We ran PBEsol (partly with r²SCAN force constants) + T-matrix and Boltzmann transport on substitutional Au on the Ga site in gallium nitride GaN (q = -2, defect density 1×10²⁰ cm⁻³, without phonon-carrier scattering, orientational average) (remark: the same calculation in r2SCAN missed its lab check on dopants that give free carriers; the defect's scattering is probably a little low; from a small supercell, whose images affect the defect strongly; rough, as an atom is too loosely held to be harmonic) and found that its lattice thermal conductivity (T = 300 K, boundary mean free path Λb = 20 nm) is 14.6 W/(m·K), its lattice thermal conductivity (T = 300 K, boundary mean free path Λb = 100 nm) is 29.7 W/(m·K) and its lattice thermal conductivity (T = 300 K, boundary mean free path Λb = 1000 nm) is 46.7 W/(m·K).

When As at an interstitial site in monoclinic HfO2 (q = +3, defect density 1×10²⁰ cm⁻³, without phonon-carrier scattering, orientational average) is calculated with PBEsol (partly with r²SCAN force constants) + T-matrix and Boltzmann transport (remark: the same calculation in r2SCAN missed its lab check on dopants that give free carriers; the defect's scattering is probably a little low; the host's anharmonic force constants fit less well than usual), the lattice thermal conductivity (T = 300 K, boundary mean free path Λb = 20 nm) is 4.14 W/(m·K), the lattice thermal conductivity (T = 300 K, boundary mean free path Λb = 100 nm) is 6.04 W/(m·K) and the lattice thermal conductivity (T = 300 K, boundary mean free path Λb = 1000 nm) is 8.35 W/(m·K).

When substitutional P on the O site in α-Ga2O3 (q = +5, P relaxed off-site to a vacancy–interstitial-like geometry, no electron–phonon scattering, isotropic average) is calculated with PBEsol (partly with r²SCAN force constants) + T-matrix and Boltzmann transport (remark: the same calculation in r2SCAN missed its lab check on dopants that give free carriers; the defect's scattering is probably a little low), the κ_lat(300 K) at a defect concentration of 1×10¹⁷ cm⁻³ is 15.2 W/(m·K), the lattice thermal conductivity at 300 K for a defect concentration of 1 × 10¹⁸ cm⁻³ is 15.1 W/(m·K), the phononic thermal conductivity at 300 K with 1 × 10¹⁹ defects per cubic centimetre is 13.9 W/(m·K), the lattice contribution to the thermal conductivity at 300 K with 1 × 10²⁰ defects per cm³ is 9.36 W/(m·K) and the lattice part of the thermal conductivity at 300 K with 1 × 10²¹ defects per cm³ is 4.17 W/(m·K).

We ran r²SCAN + T-matrix and Boltzmann transport on Y on Si's site in 3C-SiC [F-43m] (neutral, 1 unpaired electron) (remark: this method missed its lab check; leaves out scattering by the defect's spin or reorientation; may not be converged in the phonon mesh; rough, as it's largely extrapolated to long waves) and found that its lattice part of the thermal conductivity at 300 K with 1 × 10²¹ defects per cm³ is 60.2 W/(m·K).